{"formula": "Li2MgI4", "sg": "I-42m", "xc": "r2SCAN+rVV10", "εs": 4.8}
{"formula": "Nd3LiSiSe4S3", "sg": "P6_3, no. 173", "xc": "r2SCAN+rVV10", "εs": 15.2}
{"formula": "BiAuO2 (bismuth gold oxide)", "sg": "C2/c, no. 15", "xc": "r2SCAN+D4", "εs": 12.9}
{"formula": "InCuSi2As4", "sg": "I-4, no. 82", "xc": "r2SCAN+rVV10", "εs": 15.1}